Computed values

Task: estimate the r²SCAN result for iron-57 Mössbauer spectra of Fe2WP12 in Pbcn.
Answer: isomer shift (IS) at the Fe site relative to α-Fe -0.02 mm/s, quadrupolar splitting for Fe 0.48 mm/s, principal component of the electric field gradient at the iron site 2.89 ×10²¹ V/m² and asymmetry parameter of the electric field gradient at Fe 0.13

Task: estimate the r²SCAN+rVV10 result for the 57Fe Mössbauer spectrum of Fe2PdCl8 in C2/m.
Answer: isomer shift (IS) at the Fe site relative to α-Fe 0.30 mm/s, quadrupolar splitting for Fe 1.29 mm/s, principal component of the electric field gradient at the iron site 7.12 ×10²¹ V/m², asymmetry parameter of the electric field gradient at Fe 0.75 and Fe spin moment within the atomic sphere 3.73 Bohr magnetons

Task: estimate the r²SCAN result for iron-57 Mössbauer spectra of TiFe2CeO6 in P2_1/c.
Answer: isomer shift (IS) at the Fe site relative to α-Fe 0.91 mm/s, quadrupolar splitting for Fe 1.76 mm/s, principal component of the electric field gradient at the iron site 10.4 ×10²¹ V/m², asymmetry parameter of the electric field gradient at Fe 0.28 and Fe spin moment within the atomic sphere 3.37 Bohr magnetons

Q: What does r²SCAN give for iron-57 Mössbauer spectra of FeY2B10 in Pbam?
A: The isomer shift (IS) at the Fe site relative to α-Fe is -0.10 mm/s, the quadrupolar splitting for Fe is -0.16 mm/s, the principal component of the electric field gradient at the iron site is -0.85 ×10²¹ V/m² and the asymmetry parameter of the electric field gradient at Fe is 0.83.

Task: estimate the r²SCAN+rVV10 result for the 57Fe Mössbauer spectrum of C12H11ClFeO in P21.
Answer: isomer shift (IS) at the Fe site relative to α-Fe 0.39 mm/s, quadrupolar splitting for Fe 1.79 mm/s, principal component of the electric field gradient at the iron site 10.6 ×10²¹ V/m² and asymmetry parameter of the electric field gradient at Fe 0.26

Q: What does r²SCAN give for iron-57 Mössbauer spectra of half-Heusler ZrFeTe?
A: The isomer shift (IS) at the Fe site relative to α-Fe is 0.31 mm/s and the quadrupolar splitting for Fe is 0.00 mm/s.

Q: What does r²SCAN+rVV10 give for iron-57 Mössbauer spectra of Ga2FeCl6 in C2/c?
A: The isomer shift (IS) at the Fe site relative to α-Fe is 0.95 mm/s, the quadrupolar splitting for Fe is 2.12 mm/s, the principal component of the electric field gradient at the iron site is 12.6 ×10²¹ V/m², the asymmetry parameter of the electric field gradient at Fe is 0.29 and the Fe spin moment within the atomic sphere is 3.47 Bohr magnetons.

Task: estimate the r²SCAN result for iron-57 Mössbauer spectra of FeW2 in I4/mcm.
Answer: isomer shift (IS) at the Fe site relative to α-Fe -0.55 mm/s, quadrupolar splitting for Fe 0.11 mm/s, principal component of the electric field gradient at the iron site 0.65 ×10²¹ V/m² and asymmetry parameter of the electric field gradient at Fe 0.00

Task: estimate the r²SCAN result for iron-57 Mössbauer spectra of FeGeP6 in C2/m.
Answer: isomer shift (IS) at the Fe site relative to α-Fe 0.10 mm/s, quadrupolar splitting for Fe -0.38 mm/s, principal component of the electric field gradient at the iron site -2.01 ×10²¹ V/m² and asymmetry parameter of the electric field gradient at Fe 0.91

Task: estimate the r²SCAN result for iron-57 Mössbauer spectra of Fe2TiHf in P4/mmm.
Answer: isomer shift (IS) at the Fe site relative to α-Fe -0.21 mm/s and quadrupolar splitting for Fe -0.01 mm/s

Task: estimate the r²SCAN+rVV10 result for iron-57 Mössbauer spectra of C18H10FeN6Ni in Pnnm.
Answer: isomer shift (IS) at the Fe site relative to α-Fe 0.27 mm/s, quadrupolar splitting for Fe -0.43 mm/s, principal component of the electric field gradient at the iron site -2.32 ×10²¹ V/m² and asymmetry parameter of the electric field gradient at Fe 0.88

Task: estimate the r²SCAN result for the 57Fe Mössbauer spectrum of CuFeAtO6 in P42nm.
Answer: isomer shift (IS) at the Fe site relative to α-Fe 0.39 mm/s, quadrupolar splitting for Fe -0.45 mm/s, principal component of the electric field gradient at the iron site -2.69 ×10²¹ V/m², asymmetry parameter of the electric field gradient at Fe 0.09 and Fe spin moment within the atomic sphere 3.64 Bohr magnetons